Q: What does the study of a defect (r2SCAN, against HSE06's band edges) give for interstitial Mg in In3AlP4 [P-43m]?
A: The formation energy of the defect with the Fermi level at mid-gap, under growth conditions that favour it is 1.37 eV and the midgap interstitial formation energy E_form relative to the elemental phase is 0.50 eV.

Q: What does r2SCAN+rVV10 give for the Ba2CuScO4(2 1 0) surface [P4/mmm]?
A: The surface energy is 1.18 J/m².

Q: What does DFT (r2SCAN) give for Fe64CoSi63 [Pm-3m] (remark: the magnetic order is undecided)?
A: The net magnetic moment μ is 0.02 Bohr magnetons per atom.

Task: estimate the DFT (r2SCAN) result for AuInTe2 [I-42m].
Answer: V/N 34.9 Å3/atom

Task: estimate the DFT (r2SCAN) result for Pd5Sn2 [Ibam].
Answer: net magnetic moment μ 0.00 Bohr magnetons per atom

Task: estimate the DFT (r2SCAN) result for the (110) surface of Y2Ir2O7 [Fd-3m].
Answer: surface energy 1.81 J/m²

Task: estimate the r2SCAN+rVV10 result for the (001) surface of ZrAu3 [Pmmn].
Answer: work function 4.65 eV

Task: estimate the r2SCAN+D4 result for the VS3(1 0 -2) surface [P21/m] (remark: may be polar).
Answer: surface energy 0.34 J/m²